Simulation summary

GGA-PBEsol gives Se replacing N (Se(N)) (next to 3 Hf and 3 Ti) in Ti2HfN3 (space group No. 164) (16.7% Se) a lattice constant a of 3.109 angstrom, a lattice parameter c of 7.991 angstrom, a ⟨d⟩ from the doped site to its 6 NNs of 2.685 angstrom and a relative change in mean atomic volume of 11.22 %.